Calculated properties

the lanthanum zirconium arsenide LaZrAs (No. 129) was studied in HSE06 (remark: without LO-TO splitting), where its highest-frequency Γ mode without LO–TO splitting equals 253 1/cm.